Calculated properties

Compound, Symmetry, System, Functional, Remark, Surface energy [J/m2], experiment
1T-NiTe2(11-20) surface, -, 9.6 Å thick film, PET-OMat-S (machine-learned potential), -, 0.56, -
Ta2HfSi6(001) surface, C222, 6.6 Å thick film, PBE, doubtful: it includes the strain energy of another functional's geometry, 2.40, -
CuPt-ordered InAs0.5Sb0.5(11-20) surface, -, 4.4 Å thick film, LDA, -, 0.47, -
SnSeS(110) surface, Imma, 8.0 Å thick film, r2SCAN, -, 0.33, -
ordered In0.5Ga0.5As(11-20) surface, P3m1, 4.2 Å thick film, PBE, -, 0.33, -
cubic CdS(110) surface, F-43m, 8.4 Å thick film, PET-MAD-S 1.6+D3(BJ) (machine-learned potential), -, 0.57, -
IrCoSi2(001) surface, P21, 9.2 Å thick film, revPBE, doubtful: it includes the strain energy of another functional's geometry, 1.53, -
löllingite (FeAs2), -, "(010) surface, 17.6 Å thick film", PBE, doubtful, 1.30, -
AuCuSn2, P-3m1, "(11-20) surface, 4.2 Å film", PBEsol, -, 0.84, -
SrRu2As2(100) surface, I4/mmm, 6.2 Å thick film, PBEsol, -, 1.57, -
ZrCuSiAs(100) surface, P4/nmm, 9.1 Å thick film, PBE, doubtful: it includes the strain energy of another functional's geometry, 1.59, -
RbGeCl3(100) surface, P21/m, 21.9 Å thick film, SCAN, doubtful: it includes the strain energy of another functional's geometry, 0.13, -
ordered Ta0.5Nb0.5C(11-20) surface, R-3m, 9.4 Å thick film, WC, doubtful: it includes the strain energy of another functional's geometry, 3.52, -
white tin (Sn), -, "(100) surface, 14.5 Å thick film", PBE+SOC, doubtful: it includes the strain energy of another functional's geometry, 0.40, Sn (I41/amd): mean surface energy 0.685 J/m² (at the melting point)
PbSiGe2, R3m, "(11-20) surface, 8.5 Å film", PET-OMat-S (machine-learned potential), -, 0.54, -
NiSi(100) surface, Pmmn, 5.9 Å thick film, vdW-DF-C09, doubtful: it includes the strain energy of another functional's geometry, 2.12, -
LuNi2B2C(100) surface, I4/mmm, 6.9 Å thick film, r2SCAN, doubtful: it includes the strain energy of another functional's geometry, 2.50, -
BaCr2As2(101) surface, I4/mmm, 3.8 Å thick film, PBEsol, not the ground state, 1.05, -
LaNiC2(010) surface, Amm2, 9.1 Å thick film, MACE-MPA-0 (machine-learned potential), -, 1.52, -
Li2AuGa(110) surface, F-43m, 4.4 Å thick film, AM05, doubtful: it includes the strain energy of another functional's geometry, 0.92, -
ordered GaP0.2As0.8(11-20) surface, R3m, 7.9 Å thick film, MACE-MPA-0 (machine-learned potential), -, 0.58, -
Mn2ZnAl(110) surface, P4/mmm, 3.8 Å thick film, PBEsol, -, 2.06, -
B2 CoTi(110) surface, Pm-3m, 8.4 Å thick film, PBE, -, 1.83, -
Al3P2As, Imm2, "(010) surface, 17.6 Å film", PBE, doubtful: it includes the strain energy of another functional's geometry, 0.93, -